{"compound": "intermetallic Fe5Co6Al (001)", "space_group": "No. 71", "system": "17.9 Å thick film", "method": "hybrid DFT (HSE06)", "density of states within about 0.2 eV of the Fermi level [states/eV per atom]": 0.125, "spin polarisation near the Fermi level [%]": 98.68, "largest spin moment on one atom [μB]": 3.342}
{"compound": "RhPtNiGa", "space_group": "F-43m", "system": "(110) surface, 8.4 Å film", "method": "N12", "density of states within about 0.2 eV of the Fermi level [states/eV per atom]": 1.149, "spin polarisation near the Fermi level [%]": -49.72, "largest spin moment on one atom [μB]": 0.572}
{"compound": "zircon-type praseodymium chromate(V)", "system": "(110) face, 7.7 Å thick film", "method": "SOGGA", "density of states within about 0.2 eV of the Fermi level [states/eV per atom]": 1.302, "spin polarisation near the Fermi level [%]": 100, "largest spin moment on one atom [μB]": 1.872}
{"compound": "ScHf3Te8 (scandium hafnium telluride)", "space_group": "No. 12", "system": "sheet, number of layers: 2", "method": "DFT (LDA)", "density of states within about 0.2 eV of the Fermi level [states/eV per atom]": 0.278}